According to rev-vdW-DF2, HCOOH(ads) → HCOO(ads) + H(ads) on MeCp-covered Rh(111) (1.9 MeCp/nm²) (1.57 nm² cell) (remark: this method missed its lab check on clean surfaces' barriers; the clean surface's cell may differ in width) has a ΔETS relative to the clean surface (gas-phase reference for both) of -0.12 eV.